HfTiTe4 (P2/m), at 6 GPa | HSE06+D3(BJ) | mean atomic volume: 23.6 A^3/atom
CsRbCa2AsSb (P4mm) | DFT (PBEsol) | mean atomic volume: 37.8 A^3/atom